Simulation summary

| Compound | Case | Functional | Center–ligand internuclear distance R(La–Cl) [Å] | Distance between the lanthanum and nitrogen atoms [Å] | Cl-La-Cl bond angle [°] | Smallest chlorine–lanthanum–nitrogen angle [°] | Largest ∠Cl–La–N [°] |
|---|---|---|---|---|---|---|---|
| gaseous LaCl2(NEt2) | name: dichloro(diethylamido)lanthanum | ωB97X-D3(BJ) | 2.632 | 2.245 | 123 | 115 | 121 |